With r²SCAN+rVV10, we obtain for hydroxylated wurtzite ZnO(10$\bar{1}$0) with 3.0 terminal OH, 3.0 bridging OH and 3.0 H$_2$O per nm², with NO adsorbed (coverage 0.75 per nm², intact) a d$_{min}$(N_ads···Zn_surf), nonbonded of 3.06 Å and a largest adsorption-induced change in N-O bond length of 0.001 Å.